Calculations on holes in cubic K2PtBr6 (Fm-3m) with HSE06+SOC yield a max. power factor/τ (T = 300 K) of 18 ×10¹⁰ W/(m K² s), a max. power factor/τ (T = 600 K) of 32 ×10¹⁰ W/(m K² s) and a max. power factor/τ (T = 900 K) of 41 ×10¹⁰ W/(m K² s).

With HSE06+SOC, we obtain for holes in Ti3O5(OH)2 (C2/m) (remark: The holes are so heavy that they may hop rather than move in bands, which the calculation assumes) a max. power factor/τ (T = 300 K) of 8.4 ×10¹⁰ W/(m K² s).

With r2SCAN+SOC, we obtain for free carriers (electrons) in Cu2Y2O2SeS (P4mm) a max. power factor/τ (T = 300 K) of 2.8 ×10¹⁰ W/(m K² s).

Calculations on p-type carriers in Al3LuC3 (P6_3/mmc) with HSE06+SOC yield a max. power factor/τ (T = 600 K) of 15 ×10¹⁰ W/(m K² s) and a max. power factor/τ (T = 900 K) of 29 ×10¹⁰ W/(m K² s).

Calculations on p-type carriers in ordered Cd0.8Zn0.2Te (R3m) with r2SCAN+SOC (remark: The undoped crystal's own electrons and holes change the coefficient by 10 μV/K or more up to 10¹⁸ per cm³ at 900 K, and the second set's often at heavier doping and lower temperature too. Those values hang on the gap, and on giving electrons and holes the same relaxation time. r2SCAN usually makes a gap too narrow. HSE06 gives these bands a gap of 1.28 eV) yield a max. power factor/τ (T = 300 K) of 4.3 ×10¹⁰ W/(m K² s), a max. power factor/τ (T = 600 K) of 13 ×10¹⁰ W/(m K² s) and a max. power factor/τ (T = 900 K) of 25 ×10¹⁰ W/(m K² s).

Calculations on p-type carriers in Bi10O24Se3 (C2) with HSE06+SOC (remark: The holes are so heavy that they may hop rather than move in bands, which the calculation assumes) yield a max. power factor/τ (T = 300 K) of 7.1 ×10¹⁰ W/(m K² s), a max. power factor/τ (T = 600 K) of 8.9 ×10¹⁰ W/(m K² s) and a max. power factor/τ (T = 900 K) of 10 ×10¹⁰ W/(m K² s).

Calculations on holes in InGeTaO6 (P-31c) with HSE06+SOC yield a max. power factor/τ (T = 900 K) of 38 ×10¹⁰ W/(m K² s).

With r2SCAN+SOC, we obtain for p-type carriers in Sb4SiTe7 (P-3m1) (remark: The undoped crystal's own electrons and holes change the coefficient by 10 μV/K or more up to 10¹⁸ per cm³ at 300 K, up to 10¹⁹ at 600 K and up to 10²⁰ at 900 K, and the second set's often at heavier doping and lower temperature too. Those values hang on the gap, and on giving electrons and holes the same relaxation time. r2SCAN usually makes a gap too narrow. HSE06 gives these bands a gap of 0.08 eV) a max. power factor/τ (T = 300 K) of 20 ×10¹⁰ W/(m K² s) and a max. power factor/τ (T = 600 K) of 34 ×10¹⁰ W/(m K² s).